| formula | space group | case | functional | remark | result |
|---|---|---|---|---|---|
| Cu2HfTe3 | C2/m | neutral Te vacancy, site 4i at 0.42 0 0.64, Te-rich | r²SCAN | ends as Cu on Te's site beside a vacancy of Cu | variation of the total magnetic moment 0.0 μB |
| CuAu-ordered GaSb0.5As0.5 | P-4m2 | carbon incorporated on the antimony sublattice | r2SCAN+rVV10 with HSE06 band edges | - | (0/-1) CTL above the VBM 0.02 eV; (0/-1) CTL below the CBM 0.64 eV |
| Mn2BaF6 | P-31m | (10-11) surface, terminated by F over F and Mn, from the bulk band edges | r2SCAN+U | - | EA 2.2 eV |
| BeGeAsP | Cc | (001) surface, terminated by half a plane of AsP over BeGe, from the bulk band edges | HSE06 | - | EA 4.3 eV |
| m-hafnium oxide | - | carbon–lutetium defect pair (C_O–Lu_Hf) | PBE0 | - | (+3/+2) CTL above the VBM 3.01 eV; (+2/0) CTL above the VBM 3.52 eV; (0/-3) CTL above the VBM 3.83 eV |
| GaCdSbS | R3m | antimony monovacancy | r2SCAN+rVV10 with HSE06 band edges | further charges may be stable | (+1/-1) CTL above the VBM 0.24 eV; (+1/-1) CTL below the CBM 0.67 eV |
| aluminum molybdate | Pbcn | carbon incorporated on the oxygen sublattice, Wyckoff position 8d at (0.02, 0.18, 0.42) | r2SCAN with HSE06 band edges | further charges may be stable | E_ZPL (electron capture, initial charge +2) 3.31 eV; reorganisation energy λ for electron capture by a centre of charge +2 0.96 eV; average phonon energy for electron capture in charge state +2 86 meV; lower bound on the HR factor for electron capture at charge +2 11.1; classical energy barrier to non-radiative electron capture by the defect in charge state +2 1.45 eV; luminescence band maximum for radiative capture of an electron by the defect with charge +2 2.35 eV |
| RbMnCl3·2H2O | P-1 | (001) surface, ending in H over Cl | r2SCAN+U | - | shift of the outer H atoms toward the vacuum, relative to the slab midplane 0.07 Å |
| YLa3O6 | Ia-3 | antisite yttrium on the lanthanum sublattice | r2SCAN with HSE06 band edges | - | FWHM at 300 K of the luminescence from electron capture by a centre of charge +1 0.59 eV |
| HgNa4P2 | R-3m | sodium monovacancy, 6c site (0, 0, 0.4) | r2SCAN+rVV10 with HSE06 band edges | further charges may be stable | (0/-1) CTL above the VBM 0.72 eV; (0/-1) CTL below the CBM 0.86 eV |
| Gd2ZnS2O14Te2 | P-1 | (001) surface, terminated by Gd over O | r²SCAN | - | surface LUMO depth below the bulk conduction band minimum 0.22 eV; scalar surface stress ½ Tr f (positive if tensile) 0.7 N/m |
| Mo2Se3S | P3m1 | neutral Se vacancy, site 1a at 0 0 0.62, Se-rich | r2SCAN+rVV10 | - | formation energy before geometry optimization 3.12 eV; variation of the total magnetic moment 0.0 μB |
| silicon | - | aluminum–tin defect pair (Al_Si–Sn_Si) | HSE06 | - | association energy (energy released on pairing) for Fermi energy at mid-gap -0.07 eV; association energy (energy released on pairing) for Fermi energy at the conduction band edge -0.07 eV |
| Mg3ZnO4 | Pm-3m | interstitial Zn | r2SCAN with HSE06 band edges | further charges may be stable | zero-phonon line (ZPL) for hole capture at q = +1 3.28 eV; relaxation energy E_rel (hole capture, initial charge +1) 1.05 eV; average vibrational quantum for hole capture by a center of charge +1 69 meV; classical barrier for nonradiative hole capture in charge state +1 1.19 eV; luminescence band maximum for radiative capture of a hole by the defect with charge +1 2.23 eV; emission linewidth at 300 K for hole capture by the +1 charge state 0.68 eV |
| MgTeSe (Se content 25%) | P6_3mc | chemically disordered alloy | r2SCAN+rVV10 | - | mean atomic volume 31 Å3/atom |
| Ge | - | Li migration by the interstitial mechanism, diamond-cubic, charge +1 | HSE06 | - | 3D migration barrier 0.47 eV |